Simulation summary

Crystal, Theory, Remark, Result
"KNbO3/LaScO3 heterostructure, (001) orientation, at the in-plane lattice constant of NdScO3", a dielectric-dependent hybrid+SOC, -, hole barrier from the first layer into the second 0.172 eV; calculated first layer's gap 2.856 eV; calculated second layer's gap 6.184 eV
"β-Ga2O3/β-Al0.5In0.5GaO3 heterostructure, (010) orientation, at the in-plane lattice constant of β-Ga2O3", a dielectric-dependent hybrid+SOC, this method failed a lab check: barrier for holes, hole barrier from the first layer into the second -0.241 eV
"KTaO3/CaHfO3 heterostructure, (001) orientation, at the in-plane lattice constant of KTa0.5Sb0.5O3", a dielectric-dependent hybrid+SOC, -, hole barrier from the first layer into the second 0.216 eV; calculated first layer's gap 3.784 eV; calculated second layer's gap 6.714 eV
"HgMgS (Hg fraction 0.1875)/AlAsP (P fraction 0.75) heterostructure, (110) orientation, at the in-plane lattice constant of Ge", HSE06+SOC, -, hole barrier from the first layer into the second -1.331 eV; calculated first layer's gap 3.204 eV; calculated second layer's gap 1.984 eV